Computed values

## full-Heusler SnNi2Hf
rev-vdW-DF2 results
average DOS within approximately ±0.4 eV of the Fermi level: 0.558 states/eV per atom

## (11-20)-oriented Mo3Ta4 surface (space group R3m), 4.5 Å film
DFT-HSE06 results
work function φ: 4.6 eV

## ZnCdTe2 (space group P1), Ga substituting for Zn (site 3 of 4), 1 in 8
DFT-r2SCAN results
unit-cell edge length a: 4.496 Å
b-axis lattice constant: 8.656 Å
unit-cell parameter c: 13.91 Å
average distance from the dopant site to its 4 nearest neighbors: 2.779 Å
ΔV_atom/V_atom: 1.218 %

## La2Y6Ge3Se5 (space group R-3m)
PET-OMat-S (machine-learned potential) results
shear modulus (VRH average): 38.51 GPa
E_Hill: 96.48 GPa
c11: 114.7 GPa
c12: 34.79 GPa
c13: 47.03 GPa
c33: 97.83 GPa

## UCuBi2 (space group P4/nmm)
r2SCAN+SOC results
remark: not the ground state
average DOS within approximately ±0.2 eV of the Fermi level: 0.633 states/eV per atom
max. atomic spin moment ms: 2.458 μ_B
magnitude of the largest atomic orbital magnetic moment: 1.908 μ_B

## Sn2AgSe3 (space group Immm)
DFT-PBEsol results
average DOS within approximately ±0.2 eV of the Fermi level: 0.342 states/eV per atom
shear modulus (VRH average): 23.70 GPa
E_Hill: 63.52 GPa
isotropic Poisson ratio (VRH): 0.340
isotropic aggregate VP: 3.783 km s⁻¹
polycrystalline shear wave velocity: 1.862 km s⁻¹

## (110)-oriented V3SrO8 surface (space group C2/m), 9.3 Å film
HISS results
remark: doubtful: it includes the strain energy of another functional's geometry
surface energy σ: 1.0 J/m^2

## Zn12Hg3S3As2Se10 (space group Cm), close pair
DFT-PBEsol results
remark: doubtful
pair interaction energy (negative = attractive): -0.172 eV

## Ru7Rh2Pt5 (space group P3m1), Au substituting for Pt (site 2 of 5), 20% Au
DFT-HSE06 results
average DOS within approximately ±0.4 eV of the Fermi level: 0.866 states/eV per atom

## SrMgAgAl2 (space group Imm2), (010) surface, 9.0 Å film
DFT-r2SCAN results
surface energy σ: 0.9 J/m^2

## Ag6Au8Pt (space group R-3), neutral Ag-on-Au antisite defect (next to 6 Ag and 7 Au), 30-atom cell
DFT-HSE06 results
average DOS within approximately ±0.4 eV of the Fermi level: 0.220 states/eV per atom

## TiVCrMn (space group P4mm), (110) surface, 10.2 Å film
vdW-DF2 results
remark: doubtful: the cells may be in different spin or electronic states, so their differences needn't come from the stated change
average DOS within approximately ±0.2 eV of the Fermi level: 1.256 states/eV per atom

## GaCoFe2C (space group P2/m), B substituting for C, 1 in 6
DFT-PBEsol results
substitution energy: 0.2 eV

## In2Cs2As2O (space group C2/m)
rSCAN results
computed energy gap: 1.3 eV

## Al7P4As3 (space group P1)
DFT-HSE06 results
unit-cell edge length a: 5.560 Å
b-axis lattice constant: 6.812 Å
unit-cell parameter c: 8.783 Å

## CoRhRu (space group P3m1), neutral Ru-on-Co antisite defect, 27-atom cell
DFT-PBEsol results
average DOS within approximately ±0.4 eV of the Fermi level: 1.257 states/eV per atom
spin polarization around the Fermi energy: -6.56 %
max. atomic spin moment ms: 1.387 μ_B